First-principles data

Within r²SCAN, Pd diffusion along the coincidence interface of Rh(111) with O-terminated α-quartz SiO2(0001) (matched at 13:4 surface cells, rotated by 13.9°, SiO2 strained by -1.5% and -1.5%) (remark: this method missed its lab check; an idealized interface) is found to have an E_m of the substitutional Pd–Rh vacancy pair along [-101] of 2.20 eV, an E_m of the substitutional Pd–Rh vacancy pair along [1-21] of 2.20 eV, an activation energy for migration of the Pd interstitial or interstitialcy along [-101] of 1.84 eV and an activation energy for migration of the Pd interstitial or interstitialcy along [1-21] of 1.84 eV.